Simulation summary

Crystal  Space group  Case  Method  Remark  Result
Co$_4$TaV  F-43m, cubic  -  GGA-PBEsol  -  mean atomic volume 11.6 Å³ per atom
In$_2$SSe  P-6m2, hexagonal  -  LDA  -  elastic constant C$_{33}$ 36.59 GPa; elastic constant C$_{44}$ 11.00 GPa
barium indate  Ima2, orthorhombic  under uniaxial strain of +0.5% in the [001] direction  GGA-PBE  -  distance from barium to the furthest atom in its first coordination sphere 2.897 Å; average lateral strain -0.137 %
Bi$_2$Br$_3$I$_3$  -  nanosheet, +1.2% in-plane uniaxial strain perpendicular to the shortest lattice vector  HSE06@PBE  doubtful  electron affinity (EA) 3.89 eV
CCrNTa  Pmm2, orthorhombic  4 GPa  r²SCAN  doubtful  mean density of states in a window of roughly ±0.2 eV centred on E$_F$ 0.161 states/eV per atom; ⟨v$_F$⟩ 3.051 10⁵ m/s
GeNiPt  Pmn2$_1$, orthorhombic  -  r²SCAN  -  mean atomic volume 14.1 Å³ per atom
GeSi$_3$  Cm, monoclinic  under uniaxial strain of -0.5% in the [100] direction  GGA-PBEsol  -  mean atomic volume 20.7 Å³ per atom
CsCl-type AlIr  -  -  SevenNet-l3i5 (machine-learned potential)  without LO-TO splitting  highest-frequency Γ mode without LO–TO splitting 258 cm⁻¹